Computed values

orthorhombic Pd₃AgS₄ [Cmmm]
functional: DFT-r2SCAN
ρ: 5.83 g/cm^3
formation energy with respect to competing phases: 32 meV per atom
cohesive energy E_c: 3.72 eV atom⁻¹
D(E_F): 0.24 per eV per atom

trigonal Pt₆Co₂Fe [P-31m]
functional: DFT-r2SCAN
ρ: 17.38 g/cm^3
formation energy with respect to competing phases: 53 meV per atom
cohesive energy E_c: 5.53 eV atom⁻¹
D(E_F): 0.79 per eV per atom

monoclinic GaPt₂Ir₂K₂As₃ [C2]
functional: DFT-r2SCAN
ρ: 8.69 g/cm^3
formation energy with respect to competing phases: 113 meV per atom
cohesive energy E_c: 4.36 eV atom⁻¹
D(E_F): 0.28 per eV per atom

KTi3C2O2 [R-3m]
functional: DFT-r2SCAN
ρ: 4.43 g/cm^3
formation energy with respect to competing phases: 32 meV per atom
cohesive energy E_c: 6.32 eV atom⁻¹
D(E_F): 0.15 per eV per atom